Computed values

Q: What does r2SCAN meta-GGA give for Ti5SbP2 (I4/mcm, No. 140)?
A: The number of 3d electrons per titanium atom in filled states is 3.1, the centre of gravity of the occupied Ti 3d states with respect to the Fermi energy is -1.69 eV, the number of 5s electrons per antimony atom in filled states is 1.5, the centre of gravity of the occupied Sb 5s states with respect to the Fermi energy is -10.48 eV, the number of 5p electrons per antimony atom in filled states is 3.8 and the centre of gravity of the occupied Sb 5p states with respect to the Fermi energy is -3.76 eV.

Task: estimate the r2SCAN meta-GGA result for La2RuIr3Ge4 (P-4m2, No. 115).
Answer: plasma frequency 3.68 eV, r.m.s. Fermi speed 4.53 ×10⁵ m/s, product of electrical resistivity ρ and carrier mean free path λ 17.9 ×10⁻¹⁶ Ω m², minimum plasma frequency 1.63 eV, Drude plasma energy (maximum over directions) 4.36 eV and product of resistivity and electron mean free path along the most favourable axis 13.1 ×10⁻¹⁶ Ω m²

Task: estimate the r2SCAN meta-GGA result for Sc8GeP3Se4 (R-3m, No. 166).
Answer: Sc 3d partial density of states at the Fermi level per eV per Sc atom 0.62, Ge 4s partial density of states at the Fermi level per eV per Ge atom 0.002, Ge 4p partial density of states at the Fermi level per eV per Ge atom 0.092, P 3p partial density of states at the Fermi level per eV per P atom 0.055 and Se 4p partial density of states at the Fermi level per eV per Se atom 0.068

Q: What does r2SCAN meta-GGA give for Ba4Mg(CN2)4F2 (P2_1/c, No. 14)?
A: The Vzz at the Mg nucleus is 0.45 ×10²¹ V/m², the electric field gradient asymmetry η at the magnesium nucleus is 0.39, the magnitude of the Mg quadrupole coupling constant is 2.18 MHz, the highest ν_NQR(Mg) is 0.634 MHz, the Vzz at the F nucleus is 0.85 ×10²¹ V/m² and the electric field gradient asymmetry η at the fluorine nucleus is 0.25.

Q: What does r2SCAN meta-GGA give for Ag2Au8Si (Imm2, No. 44)?
A: The interband part of Im ε(ω) at a photon energy of 3 eV is 8.1 and the interband part of Im ε(ω) at a photon energy of 5 eV is 4.8.

Task: estimate the r²SCAN+rVV10 result for NaPb2LaI8 (P2/m).
Answer: mean Bader effective charge QB of Na 0.87 e, mean Bader effective charge QB of Pb 1.04 e, mean Bader effective charge QB of La 1.89 e and mean Bader effective charge QB of I -0.60 e

Task: estimate the r2SCAN meta-GGA result for K4(H3AsO4)(HSO4)2(SO4) (P-1, No. 2).
Answer: minimum hydrogen–oxygen bond distance d_min 1.00 Å, minimum sulfur–oxygen bond distance d_min 1.46 Å, minimum arsenic–oxygen bond distance d_min 1.64 Å and minimum potassium–oxygen bond distance d_min 2.68 Å

Task: estimate the r²SCAN shifted to the HSE06 gap result for Ca2TiO(PO4)2 (Cc, No. 9).
Answer: static refractive index n(0) 1.83, ε∞ 3.34, real part of the complex refractive index at 589 nm 1.86, long-wavelength birefringence 0.083, refractive-index anisotropy at 589 nm 0.094 and Abbe's number 35

Q: What does r2SCAN meta-GGA give for BaSr2Ag2 (P4/mbm, No. 127)?
A: The interband part of Im ε(ω) at a photon energy of 3 eV is 3.8 and the interband part of Im ε(ω) at a photon energy of 5 eV is 2.6.

Q: What does HSE06 hybrid DFT give for Rb2PbUSe4 (P2/m, No. 10)?
A: The calculated electronic band gap is 2.10 eV.

Task: estimate the r2SCAN meta-GGA result for Sr3LaIr8 (R3m, No. 160).
Answer: volume per atom 19.0 Å3/atom

Task: estimate the r²SCAN shifted to the HSE06 gap result for Sr2BiAuO6 (C2/m, No. 12).
Answer: E_onset (direct absorption, α = 1/μm) 3.43 eV, calculated energy difference ΔE (absorption onset minus band gap) 0.48 eV, E_onset (direct absorption, α = 10/μm) 3.94 eV, optical absorption coefficient for vertical transitions at a wavelength of 589 nm 0.00 per μm and ideal solar cell efficiency η (thickness L = 0.5 μm, direct absorption) 1.8 %

Q: What does r2SCAN meta-GGA give for La6Rh4Ag (Cmcm, No. 63)?
A: The mean Bader basin volume V_Bader of La is 25.1 Å^3, the mean Bader basin volume V_Bader of Rh is 29.8 Å^3 and the mean Bader basin volume V_Bader of Ag is 37.1 Å^3.

Task: estimate the r2SCAN meta-GGA result for Sc2TiRu5Si2 (P4/mbm, No. 127).
Answer: interband part of Im ε(ω) at a photon energy of 0.5 eV 42, interband part of Im ε(ω) at a photon energy of 0.75 eV 21, interband part of Im ε(ω) at a photon energy of 1 eV 12, interband part of Im ε(ω) at a photon energy of 1.25 eV 13, interband part of Im ε(ω) at a photon energy of 1.5 eV 16 and interband part of Im ε(ω) at a photon energy of 2 eV 21

Q: What does r²SCAN+rVV10 give for KPuSe2 (R-3m, No. 166)?
A: The saturation magnetisation μ_0M_s is 0.48 T.

Task: estimate the r2SCAN meta-GGA result for NaBa4Am3O12 (Im-3m).
Answer: electron band mass 7.90 m₀